Computed values

orthorhombic BaAg2AuZn in Imm2, no. 44 | r²SCAN (remark: metallic, and in good metals electrons carry most of the heat) | Pugh's ratio B/G: 6.32 | vl: 2.83 km/s | transverse sound velocity: 1.02 km/s | Debye-averaged speed of sound: 1.16 km/s | Debye temp.: 120 K | amorphous limit of the lattice thermal conductivity: 0.33 W m⁻¹ K⁻¹
trigonal BaAgGaF6 in P312, no. 149 | r2SCAN shifted to the HSE06 gap | long-wavelength refractive index: 1.48 | high-frequency dielectric constant ε∞: 2.19 | refractive index n (λ = 589 nm): 1.49 | long-wavelength birefringence: 0.006 | 589 nm birefringence: 0.007 | Abbe number Vd: 78
monoclinic CuZn2F6 in P21/c, no. 14 | r²SCAN | elastic constant C46: 5.1 GPa
orthorhombic (NO2)SbF6 in Cmmm, no. 65 | HSE | theoretical band gap: 6.08 eV
orthorhombic La3Au4Si4 in Immm, no. 71 | r²SCAN | average Bader volume per La atom: 21.9 Å³ | average Bader volume per Au atom: 24.7 Å³ | average Bader volume per Si atom: 18.3 Å³
tetragonal PdS in P42/mmc, no. 131 | r²SCAN | plasma frequency: 0.42 eV | root-mean-square Fermi velocity: 1.48 ×10⁵ m/s | ρλ: 481 ×10⁻¹⁶ Ω m² | plasma frequency along the direction where it is lowest: 0.40 eV | Drude plasma energy (maximum over directions): 0.44 eV | resistivity–mean free path product along the best axis: 418 ×10⁻¹⁶ Ω m²
rhombohedral RbBe2PuF8 in R32, no. 155 | r²SCAN | total magnetic moment per atom: 0.42 μB per atom
CsHg2UI6 in R-3 | r2SCAN+U | energy above the convex hull: 174 meV/atom | density ρ: 5.07 g cm⁻³
cubic PbPaF6 in Fm-3m, no. 225 | HSE | theoretical minimum direct band gap: 3.53 eV
trigonal Ti10Sn7 in P-31m, no. 162 | r²SCAN | shear modulus μ: 59.0 GPa | modulus of elasticity: 150 GPa | Poisson's ratio ν: 0.27 | density ρ: 6.68 g cm⁻³ | bulk modulus: 108 GPa | universal anisotropy index A^U: 0.67
triclinic ordered Cs0.5K0.5H2 in P1, no. 1 | r²SCAN | distance between nearest hydrogen atoms: 0.76 Å | closest K–H contact distance: 2.60 Å | closest Cs–H contact distance: 2.98 Å
Na2Au2Si in C2/c | r²SCAN | closest Au–Si contact distance: 2.47 Å | closest Na–Au contact distance: 3.02 Å